In6GaAs7 (indium gallium arsenide) (space group R3m) / PBEsol / lowest zone-centre optic mode frequency (negative when imaginary) 24.80 1/cm / mean κ_lat (T = 300 K) 14.25 W/m-K / lattice contribution to the thermal conductivity normal to the c axis at room temperature 14.78 W/m-K / c-axis component of the lattice thermal conductivity tensor at room temperature 13.18 W/m-K / isotropic average of the lattice thermal conductivity tensor at room temperature in the absence of isotopic disorder 14.28 W/m-K
CsAuCdSe2 (cesium gold cadmium selenide) (space group Cmme) / MS2 (remark: doubtful) / hole eff. mass (directional harmonic avg.) 0.721 m₀
LaLuZrGa2 (space group I-4m2) / r²SCAN-L / mean density of states in a window of roughly ±0.2 eV centred on EF 1.030 states/eV per atom
In2B3N2Sb3 (space group Imm2) / r²SCAN+SOC (remark: doubtful: it includes the strain energy of another functional's geometry) / ΔEf 0.47 eV/atom